DFT results

optPBE-vdW predicts that Li3Sb in Fm-3m (+3.6% shear strain between [110] and [001]) (remark: without LO-TO splitting) has an ω<sub>max</sub>(Γ) of 352 cm-1.
PET-OMat-S (machine-learned potential) predicts that CaPt<sub>2</sub>B<sub>2</sub>C in I4/mmm has a bulk modulus B of 184 GPa.